Formula & System & Theory & Remark & Barrier height for polarization switching [meV per formula unit] & Energy difference between the reversed and initial states at fixed dopant positions [meV per formula unit] & Spontaneous polarisation along c, taken as half the switched charge [μC cm⁻²] & out-of-plane P$_{s}$ [μC cm⁻²] \\
\hline
polar orthorhombic (Pca21) Hf0.5Zr0.5O2 with Er on 6.25% of the cation sites and compensating vacancies on 1.56% of the O sites & (111) film at +2% biaxial strain, one quasi-random Hf15Zr15Er2O63 cell, uniform polarization reversal through the tetragonal structure & r2SCAN+rVV10 & not checked against measurements & 32.1 & 9.3 & 43.5 & 24.7 \\